Compound  Space group  Case  Theory  Mean distance from C to 2 N neighbours (for the defect's C) [Å]  Mean distance from O to 2 B neighbours (for the defect's O) [Å]
BN  F-43m  C on B's site next to O on N's site, charge -1, Cs symmetry  PBEsol at r2SCAN's lattice  1.438  1.460